Computed values

| compound | system | functional | remark | result |
|---|---|---|---|---|
| TiB2/o-ZrO2/TiB2 stack in short circuit ((001)-oriented Pca2_1 film, B-terminated (0001) electrodes) | single-domain slab with 8 cation planes, TiB2 in the AlB2 structure strained to fit it, atomically abrupt interfaces, polarization measured from the cubic fluorite structure | PBEsol on r²SCAN+rVV10 geometries | the same calculation in HSE06 missed its lab check | Φ_n (P pointing away from the interface) 1.33 eV; electron barrier height for polarization directed toward the interface 1.96 eV; hole SBH at the interface on the tail side of the polarization vector 2.56 eV; E_F − E_V at the interface that the polarisation points towards 1.93 eV |
| MFM capacitor at 0 V (ferroelectric: tetragonal P4mm BaTiO3 (001), both electrodes: Pt (001)) | 17 cation planes, TiO2-terminated, fcc Pt strained to the film, abrupt single-domain model, Nb in place of all the outermost cations at the top interface, polarized toward the top interface | RPBE on r²SCAN+rVV10 geometries | the same calculation in HSE06 missed its lab check | Φ_n (P pointing away from the interface) 0.33 eV; electron barrier height for polarization directed toward the interface 0.56 eV; hole SBH at the interface on the tail side of the polarization vector 1.58 eV; E_F − E_V at the interface that the polarisation points towards 1.36 eV |
| short-circuited metal/insulator/metal stack of monoclinic P21/c ZrO2(001) with Ta-terminated TaN(111) contacts on both sides | 8 cation planes thick, clamped to the polar phase's lattice, twofold axis a along the polar phase's long axis, rock-salt TaN strained to fit the film, abrupt single-domain model | TASK on r²SCAN+rVV10 geometries | the same calculation in HSE06 missed its lab check | interfacial E_C − E_F (top and bottom average) 0.60 eV; p-type SBH (average of both contacts) 4.37 eV |
| TiN/o-Hf0.5Zr0.5O2/TiN stack in short circuit ((001)-oriented Pca2_1 film, Ti-terminated (111) electrodes) | 8 cation planes thick, ordered alloy, rock-salt TiN strained to fit the film, abrupt single-domain model, polarization counted from cubic fluorite, with W in place of all the outermost cations and 1 O added for each outermost cation at its top interface, polarized away from the top interface | LDA on r²SCAN+rVV10 geometries | the same calculation in HSE06 missed its lab check; the film became distorted at an interface | Φ_n (P pointing away from the interface) 1.91 eV; electron barrier height for polarization directed toward the interface 0.24 eV; hole SBH at the interface on the tail side of the polarization vector 2.06 eV; E_F − E_V at the interface that the polarisation points towards 3.73 eV |
| TiN/o-HfO2/TiN stack in short circuit ((001)-oriented Pca2_1 film, Ti-terminated (111) electrodes) | 8 cation planes thick, rock-salt TiN strained to fit the film, abrupt single-domain model, polarization counted from cubic fluorite, with 1 O added for each outermost cation at its top interface, polarized toward the top interface | LDA on r²SCAN+rVV10 geometries | the same calculation in HSE06 missed its lab check | Φ_n (P pointing away from the interface) 0.87 eV; electron barrier height for polarization directed toward the interface 0.70 eV; hole SBH at the interface on the tail side of the polarization vector 3.42 eV; E_F − E_V at the interface that the polarisation points towards 3.60 eV |
| VN/GaN/VN stack in short circuit ((0001)-oriented wurtzite film, N-terminated (111) electrodes) | sharp-interface monodomain model, 8 cation planes, VN (NaCl prototype, Fm-3m) strained to the film's in-plane cell | PBEsol with a finer k-mesh on r²SCAN+rVV10 geometries | the same calculation in HSE06 missed its lab check; an electrode reconstructed; sensitive to spin; in GaN, electron barriers came out too high and hole barriers too low | Φ_n (P pointing away from the interface) 0.64 eV; electron barrier height for polarization directed toward the interface 0.88 eV; hole SBH at the interface on the tail side of the polarization vector 1.28 eV; E_F − E_V at the interface that the polarisation points towards 1.04 eV |
| Pt(111)/wz-Al0.67Sc0.33N(0001)/Pt(111) heterostructure under short-circuit conditions | 8 cation planes, ordered alloy, rarer cation in zigzag chains, fcc Pt strained to fit, abrupt single-domain slab, top electrode terminated by an Ti plane in place of its first Pt plane, P pointing toward the top interface | HSE06 band edges on the r²SCAN+rVV10 line-up | this method missed its lab check; an electrode reconstructed | Φ_n (P pointing away from the interface) 2.04 eV; electron barrier height for polarization directed toward the interface 1.19 eV; hole SBH at the interface on the tail side of the polarization vector 1.95 eV; E_F − E_V at the interface that the polarisation points towards 2.81 eV |
| Ir(001)/Pca2_1-Hf0.5Zr0.5O2(001)/Ir(001) junction in short circuit | 8-cation-layer film, cation-ordered, fcc Ir electrodes strained to the film's lattice, monodomain, sharp interfaces, polarization referenced to the cubic fluorite phase | HSE06 band edges on the r²SCAN+rVV10 line-up | this method missed its lab check; the electrode is strained by up to 7.4%; an electrode reconstructed | Φ_n (P pointing away from the interface) 2.58 eV; electron barrier height for polarization directed toward the interface 3.41 eV; hole SBH at the interface on the tail side of the polarization vector 3.18 eV; E_F − E_V at the interface that the polarisation points towards 2.35 eV |